| Crystal | Space group | Case | Method | Net spin moment of the cell [μB] | Largest spin moment on one atom [μB] |
|---|---|---|---|---|---|
| Ba2ZnGe2O7 | P-421m | Sb substituting for Ge, 1 in 4 | DFT-LDA | 1 | 0.146 |